Computed values

With DFT-r2SCAN, we obtain for GaAl5N6 (space group P31m) an energy of formation of -1.52 eV/atom.
Calculations on In2AlGaN3Sb (space group Cm) (using the In2AlGaN3As cell parameters) with DFT-PBEsol (remark: without LO-TO splitting) yield a top optical phonon of 672 cm-1.